Ti2MoAl2 (Amm2) | optB88-vdW | average DOS within approximately ±0.2 eV of the Fermi level: 0.753 states/eV per atom
MoGeO₂ (C2/m) | TPSS (remark: doubtful) | average DOS within approximately ±0.2 eV of the Fermi level: 0.336 states/eV per atom
IrRh (P6̄m2) | HISS | average DOS within approximately ±0.2 eV of the Fermi level: 1.077 states/eV per atom | average v_F: 5.387 10⁵ m/s
SrZn4 (I4/mmm) | HSE06 | average DOS within approximately ±0.2 eV of the Fermi level: 0.318 states/eV per atom